Computed values

Task: estimate the RPBE on r2SCAN geometries result for amorphous Ta50N32O18 with an Ta vacancy (averaged over sites) (remark: not checked against measurements; a learned potential made the glass; sites were chosen for an easy hop of the host's atom).
Answer: barrier for a neighbouring Ta atom to hop in 1.45 eV

Q: What does r2SCAN give for amorphous Ru50Ta50 with an Ta vacancy (averaged over sites) (remark: not checked against measurements; a learned potential made the glass; only 2 sites gave a value; sites were chosen for an easy hop of the host's atom)?
A: The barrier for a neighbouring Ta atom to hop in is 0.83 eV.

Q: What does PBEsol on r2SCAN geometries give for amorphous TaN with an Ta vacancy (averaged over sites) (remark: not checked against measurements; a learned potential made the glass; sites were chosen for an easy hop of the host's atom)?
A: The barrier for a neighbouring Ta atom to hop in is 1.63 eV.

Task: estimate the r2SCAN result for amorphous TaC with an Ta vacancy (averaged over sites) (remark: not checked against measurements; a learned potential made the glass; sites were chosen for an easy hop of the host's atom).
Answer: barrier for a neighbouring Ta atom to hop in 1.42 eV

Q: What does PBEsol on r2SCAN geometries give for amorphous Ni50Ta50 with an Ta vacancy (averaged over sites) (remark: not checked against measurements; a learned potential made the glass; only 2 sites gave a value; sites were chosen for an easy hop of the host's atom)?
A: The barrier for a neighbouring Ta atom to hop in is 0.14 eV.

Task: estimate the PBEsol on r2SCAN geometries result for a vacancy of Ta in amorphous Ta40W35Si25 (mean over sites) (remark: not checked against measurements; a learned potential made the glass; only 2 sites gave a value; sites were chosen for an easy hop of the host's atom).
Answer: barrier for a neighbouring Ta atom to hop in 0.88 eV